* BaCaMnTe3 [Cmcm], Sb substituting for Te (6-fold site), 1 in 18: r2SCAN (remark: not the ground state) calculated largest eigenvalue gap in the neighborhood of the Fermi level 0.851 eV, calculated occupied-unoccupied gap 0.000 eV